DFT results

HgLiPO4 [Pnma] | DFT (r2SCAN) | electron band mass: 0.43 m_0